AsPtY (space group P6_3/mmc) / PBEsol+SOC / ħω_p 3.0 eV / square root of the mean-square Fermi velocity 0.54 ×10⁶ m/s / Fermi-level density of states g(EF) summed over spin 0.23 per eV per atom / electron-phonon interaction constant λel-ph 0.36 / electron-phonon coupling parameter for transport 0.40 / λtr-weighted median phonon energy 8.1 meV
Al3CZr5 (space group P6_3/mcm) / DFT (r2SCAN) / ħω_p 3.5 eV / square root of the mean-square Fermi velocity 0.36 ×10⁶ m/s / Fermi-level density of states g(EF) summed over spin 0.69 per eV per atom / electron-phonon interaction constant λel-ph 1.20 / electron-phonon coupling parameter for transport 1.36 / λtr-weighted median phonon energy 6.3 meV